Simulation summary

When ThOs2P2 (Pnma) is calculated with HSE06 with spin-orbit coupling, the Δk$_W$ of the Weyl points nearest E$_F$ (HSE06) is 0.00 Å⁻¹ and the log₁₀(n$_e$/cm⁻³) at 300 K from HSE06 is 14.6.